First-principles data

When SrO (Fm-3m) is measured, the density is 4.99 g/cm³ (rock salt, 300 K, X-ray density) and a = 5.14 Å. According to DFT-PBEsol, NaCl-type strontium oxide has a density of 5.134 g/cm³, a mean distance to the nearest neighbour of 2.559 Å, a lattice constant a of 5.118 Å and a mean distance from the O site to its 6 nearest neighbours of 2.559 Å.
According to MACE-MPA-0 (machine-learned potential), monoclinic HfTi$_{2}$O$_{6}$ (space group C2) has a volume of 20.6 Å³ per atom.